First-principles data

Task: estimate the rev-vdW-DF2 + harmonic transition-state theory result for outward diffusion of N at the stepped Mo(321) surface (the most weakly bound atom of an adsorbed layer of 5.4 N atoms/nm² (3 per cell), with the others left on the surface, from its most stable site 2.15 to 4.3 Å deep to that up to 2.15 Å deep) (remark: not checked against measurements; a whole plane shifted sideways, so it may depend on the slab's size).
Answer: base-10 logarithm of the rate constant in s⁻¹ at 200 °C 1.1, base-10 logarithm of the rate constant in s⁻¹ at 300 °C 3.1 and base-10 logarithm of the rate constant in s⁻¹ at 400 °C 4.6

Q: What does r²SCAN+rVV10 + harmonic transition-state theory on rescaled rev-vdW-DF2 geometries and vibrations give for outdiffusion of atomic oxygen at the aluminum/cobalt-terminated CoAl(110) surface (O coverage 4.4 atoms/nm² (3 per cell), most weakly bound atom moving from its most stable subsurface site (depth ≤ 2.15 Å) to its most stable surface site, the rest staying adsorbed) (remark: not checked against measurements; the slab may have a lower magnetic state; a lower route may have been missed; the saddle leads to a state with another adatom moved)?
A: The base-10 logarithm of the rate constant in s⁻¹ at 200 °C is 5.5, the base-10 logarithm of the rate constant in s⁻¹ at 300 °C is 6.8 and the base-10 logarithm of the rate constant in s⁻¹ at 400 °C is 7.7.